DFT results

[r2SCAN with spin–orbit coupling] monoclinic TiGe2O6 in #15, holes: S at carrier concentration 1e+18 cm⁻³ and T = 900 K = 814 μV/K, S at carrier concentration 1e+19 cm⁻³ and T = 900 K = 616 μV/K, S at carrier concentration 1e+20 cm⁻³ and T = 900 K = 418 μV/K, S at carrier concentration 1e+21 cm⁻³ and T = 900 K = 222 μV/K
[HSE06 with spin–orbit coupling] LaAs2 in P21/c, electrons: S at carrier concentration 1e+18 cm⁻³ and T = 900 K = -40 μV/K, S at carrier concentration 1e+19 cm⁻³ and T = 900 K = -180 μV/K, S at carrier concentration 1e+20 cm⁻³ and T = 900 K = -205 μV/K, S at carrier concentration 1e+21 cm⁻³ and T = 900 K = -73 μV/K
[r2SCAN with spin–orbit coupling] orthorhombic SrCaGa4O8 in #44, electrons: S at carrier concentration 1e+18 cm⁻³ and T = 900 K = -509 μV/K, S at carrier concentration 1e+19 cm⁻³ and T = 900 K = -313 μV/K, S at carrier concentration 1e+20 cm⁻³ and T = 900 K = -136 μV/K
[HSE06 with spin–orbit coupling] SrSc2S4 in Pnma, holes: S at carrier concentration 1e+18 cm⁻³ and T = 900 K = 661 μV/K, S at carrier concentration 1e+19 cm⁻³ and T = 900 K = 463 μV/K, S at carrier concentration 1e+20 cm⁻³ and T = 900 K = 273 μV/K, S at carrier concentration 1e+21 cm⁻³ and T = 900 K = 121 μV/K
[HSE06 with spin–orbit coupling] orthorhombic GaSnO(BO3) in #62, holes: S at carrier concentration 1e+18 cm⁻³ and T = 900 K = 711 μV/K, S at carrier concentration 1e+19 cm⁻³ and T = 900 K = 512 μV/K, S at carrier concentration 1e+20 cm⁻³ and T = 900 K = 316 μV/K, S at carrier concentration 1e+21 cm⁻³ and T = 900 K = 133 μV/K
[r2SCAN with spin–orbit coupling] KSbF6 in P42/mcm, electrons: S at carrier concentration 1e+18 cm⁻³ and T = 900 K = -624 μV/K, S at carrier concentration 1e+19 cm⁻³ and T = 900 K = -427 μV/K, S at carrier concentration 1e+20 cm⁻³ and T = 900 K = -234 μV/K, S at carrier concentration 1e+21 cm⁻³ and T = 900 K = -76 μV/K
[HSE06 with spin–orbit coupling] BaSrTi2O6 in I4mm, holes: S at carrier concentration 1e+18 cm⁻³ and T = 900 K = 789 μV/K, S at carrier concentration 1e+19 cm⁻³ and T = 900 K = 591 μV/K, S at carrier concentration 1e+20 cm⁻³ and T = 900 K = 394 μV/K, S at carrier concentration 1e+21 cm⁻³ and T = 900 K = 211 μV/K
[r2SCAN with spin–orbit coupling] monoclinic SrCF in #12, holes (remark: The holes are so heavy that they may hop rather than move in bands, which the calculation assumes): S at carrier concentration 1e+18 cm⁻³ and T = 900 K = 867 μV/K, S at carrier concentration 1e+19 cm⁻³ and T = 900 K = 669 μV/K, S at carrier concentration 1e+20 cm⁻³ and T = 900 K = 470 μV/K, S at carrier concentration 1e+21 cm⁻³ and T = 900 K = 270 μV/K